Simulation summary

When the reaction chd* → cyclo[CH2CHCHCHCHCH]* + H* on Ru(0001) precovered with 1.3 PhEt per nm² (1.59 nm² cell, PhEt: ethylbenzene, chd: 1,3-cyclohexadiene) is calculated with rev-vdW-DF2, the dTS(C-H), breaking bond is 1.36 Å, the magnitude of the imaginary frequency at the transition state in the rigid-slab approximation is 418 cm⁻¹, the net adsorbate charge at the transition state from Bader analysis is -0.47 e and the ZPVE correction to the forward barrier height is -0.12 eV.

We ran rev-vdW-DF2 on the reaction CH3CH(CH3)OH* → CH3C(CH3)OH* + H* on Ir(111) precovered with 2.9 PF3 per nm² (1.03 nm² cell) and found that its dTS(C-H), breaking bond is 2.05 Å, its magnitude of the imaginary frequency at the transition state in the rigid-slab approximation is 471 cm⁻¹, its net adsorbate charge at the transition state from Bader analysis is 0.40 e and its ZPVE correction to the forward barrier height is -0.18 eV.

When the reaction Co(acac)2* → Co(CH3C(O)CHC(CH2)O)(acac)* + H* on Si-terminated CoSi2(111) precovered with 2.7 acac per nm² (1.49 nm² cell, acac: acetylacetonate) is calculated with rev-vdW-DF2 (remark: the barrier may be far too high, as the path may not begin at the reactant's lowest pose; the surface itself rearranges; the layer rearranges into a higher form than its reference, and a lower one may exist; the search may have missed a lower arrangement of the layer), the dTS(C-H), breaking bond is 1.69 Å, the magnitude of the imaginary frequency at the transition state in the rigid-slab approximation is 1009 cm⁻¹, the net adsorbate charge at the transition state from Bader analysis is -0.54 e and the ZPVE correction to the forward barrier height is -0.20 eV.

When C2H6* dissociation to C2H5* + H* over Si-terminated HfSi(210) (lattice constants b < c < a) is calculated with rev-vdW-DF2, the dTS(C-H), breaking bond is 1.71 Å, the magnitude of the imaginary frequency at the transition state in the rigid-slab approximation is 966 cm⁻¹, the net adsorbate charge at the transition state from Bader analysis is -0.59 e and the ZPVE correction to the forward barrier height is -0.19 eV.